Calculated properties

Li impurity in RhAl (space group Pm-3m) (chemical-potential range limited by precipitation of the pure elements or by vacancies forming spontaneously, without other compounds as competing phases) was studied in RPBE on r2SCAN geometries (remark: the same calculation in r2SCAN missed its lab check; this route is in doubt), where its equilibrium activation energy for diffusion by the Rh vacancy mechanism, relative to its most stable site (Rh-rich limit) equals 7.55 eV and its activation energy for Rh-vacancy-mediated diffusion at equilibrium under Al-rich conditions, referenced to the most stable site equals 3.12 eV.